Computed values

Calculations on a C–Cl defect pair (C_Al–Cl_O) in α-Al₂O₃ (space group R3̄c, No. 167) (charge +1, spin 1/2, about C1 symmetry, nucleus: Al with 6 O at 1.85 to 2.17 Å, 2.8 Å from the atom with the most spin) with PBEsol on HSE06 geometries (remark: the isotropic part lacks core polarization) yield a ²⁷Al isotropic hyperfine coupling constant of 14.8 MHz and an axial part b of the aluminum-27 hyperfine interaction (A∥ = A_iso + 2b) of 1.29 MHz.

Calculations on a Ga–O defect pair (Ga_Al–O_N) in 2H-AlN (charge 0, spin 1/2, about Cs symmetry, nucleus: Al with 4 N at 1.87 to 1.90 Å, 6.27 Å from the atom with the most spin, mean of 2 alike) with r²SCAN on HSE06 geometries (remark: this charge is never the stable one; rough, as it's sensitive to the k-mesh; the isotropic part lacks core polarization) yield a ²⁷Al isotropic hyperfine coupling constant of 8.57 MHz and an axial part b of the aluminum-27 hyperfine interaction (A∥ = A_iso + 2b) of -0.13 MHz.